| Formula | Space group | Case | Theory | Result |
|---|---|---|---|---|
| YCrO4 | I41/a | (001) surface, 8.4 Å film | DFT-PBEsol | average DOS within approximately ±0.2 eV of the Fermi level 0.438 states/eV per atom; spin polarization P close to the Fermi level 99.87 %; largest on-site spin moment 1.008 μ_B |
| Ag3LiPt2H4 | #5 | - | DFT-PBEsol | volume per atom 11.1 Å³/atom |